At the r2SCAN+U level, Ba₄YCo₃O₁₂ (Cm) shows a bulk-to-shear modulus ratio of 2.39, a compressional wave velocity of 5.50 km/s, a shear wave velocity of 2.85 km/s, an average elastic wave velocity vm of 3.19 km/s, a θ_Debye of 398 K and a theoretical minimum κL of 1.1 W m⁻¹ K⁻¹. According to r²SCAN, MnFePt₂ (P4/mmm) (remark: metallic, and in good metals electrons carry most of the heat) has a bulk-to-shear modulus ratio of 2.08, a compressional wave velocity of 4.70 km/s, a shear wave velocity of 2.55 km/s, an average elastic wave velocity vm of 2.84 km/s, a θ_Debye of 349 K and a theoretical minimum κL of 0.93 W m⁻¹ K⁻¹. According to r2SCAN+rVV10, BaMn₂Se₃ (Cmcm) has a bulk-to-shear modulus ratio of 1.91, a compressional wave velocity of 3.87 km/s, a shear wave velocity of 2.15 km/s, an average elastic wave velocity vm of 2.39 km/s, a θ_Debye of 245 K and a theoretical minimum κL of 0.54 W m⁻¹ K⁻¹. According to r2SCAN+U, Ba₂Y₂Mn₄O₁₁ (Cmmm) has a bulk-to-shear modulus ratio of 1.83, a compressional wave velocity of 6.57 km/s, a shear wave velocity of 3.70 km/s, an average elastic wave velocity vm of 4.11 km/s, a θ_Debye of 530 K and a theoretical minimum κL of 1.5 W m⁻¹ K⁻¹. According to r²SCAN, TaFeRh₂ (P4/mmm) (remark: metallic, and in good metals electrons carry most of the heat) has a bulk-to-shear modulus ratio of 2.22, a compressional wave velocity of 5.48 km/s, a shear wave velocity of 2.91 km/s, an average elastic wave velocity vm of 3.25 km/s, a θ_Debye of 399 K and a theoretical minimum κL of 1.1 W m⁻¹ K⁻¹. According to r2SCAN+rVV10, BaIn₂As₂ (R3̄m) (remark: metallic, and in good metals electrons carry most of the heat) has a bulk-to-shear modulus ratio of 1.66, a compressional wave velocity of 3.95 km/s, a shear wave velocity of 2.28 km/s, an average elastic wave velocity vm of 2.53 km/s, a θ_Debye of 243 K and a theoretical minimum κL of 0.49 W m⁻¹ K⁻¹. At the r²SCAN level, CrRh5Pt2 (I4/mmm) (remark: metallic, and in good metals electrons carry most of the heat) shows a bulk-to-shear modulus ratio of 1.82, a compressional wave velocity of 5.56 km/s, a shear wave velocity of 3.13 km/s, an average elastic wave velocity vm of 3.48 km/s, a θ_Debye of 430 K and a theoretical minimum κL of 1.1 W m⁻¹ K⁻¹. At the r²SCAN level, Ir2In3 (Immm) (remark: metallic, and in good metals electrons carry most of the heat) shows a bulk-to-shear modulus ratio of 2.84, a compressional wave velocity of 4.05 km/s, a shear wave velocity of 1.98 km/s, an average elastic wave velocity vm of 2.23 km/s, a θ_Debye of 248 K and a theoretical minimum κL of 0.62 W m⁻¹ K⁻¹.